r2SCAN meta-GGA predicts that monoclinic Sc2O3 has a formation energy of -3.79 eV/atom. As measured, Sc2O3 (Ia-3) has a formation enthalpy of -1908 kJ/mol.

r2SCAN meta-GGA gives Nb5GaSn2 in I4/mcm a bulk modulus B_0 of 168 GPa.

r2SCAN+rVV10 gives I-42d AgAlSe2(101) on P63/mmc MoTe2(0001) a work of separation W_sep of 0.267 J m-2, a minimum distance across the interface d_min of 3.02 angstrom and a potential step due to the interface dipole of 0.339 eV.

r2SCAN+rVV10 gives HfSeS on antimonene an areal binding energy of 12.6 meV/Å^2, an interfacial distance of 3.50 angstrom and an interface dipole barrier of 0.142 eV.

r2SCAN+rVV10 gives Fm-3m CdO(100) on F-43m CdTe(100) a work of separation W_sep of 0.698 J m-2, a minimum distance across the interface d_min of 2.27 angstrom and a potential step due to the interface dipole of -0.543 eV.

HSE06 with r2SCAN's spin-orbit shift predicts that monolayer ZrSeS stacked on monolayer MoSeS has a calculated bandgap of MoSeS of 1.94 eV and a calculated bandgap of ZrSeS of 1.38 eV.

r2SCAN+rVV10 predicts that PaN(111) on NaRhO2(0001) (remark: this method failed a lab check: work of separation) has a work of separation W_sep of 0.802 J m-2.

r2SCAN+rVV10 with HSE06 band edges gives CuGaO2(01-12) deposited on cubic CdS(110), coincidence cell 2 a valence band offset E_v(CuGaO2) − E_v(CdS) of 0.926 eV and a conduction band offset E_c(CuGaO2) − E_c(CdS) of 1.26 eV.

r2SCAN+rVV10 gives RuTe2(100) on ZnIn2Te4(100) a work of separation W_sep of 0.678 J m-2, a minimum distance across the interface d_min of 2.56 angstrom and a potential step due to the interface dipole of -0.510 eV.

r2SCAN+rVV10 with HSE06 band edges gives CaHCl(001) deposited on CuGaSe2(110) a valence band offset E_v(CaHCl) − E_v(CuGaSe2) of -1.75 eV and a conduction band offset E_c(CaHCl) − E_c(CuGaSe2) of 1.81 eV.

r2SCAN+rVV10 predicts that TiAl(110) on SrRuO3(010) has a work of separation W_sep of 5.34 J m-2, a minimum distance across the interface d_min of 1.82 angstrom and a work function difference (TiAl minus SrRuO3) of -0.538 eV.

r2SCAN+rVV10 predicts that Nb5Si3(110) on Bi(01-12) has a work of separation W_sep of 2.37 J m-2, a minimum distance across the interface d_min of 2.69 angstrom and a work function difference (Nb5Si3 minus Bi) of -0.0528 eV.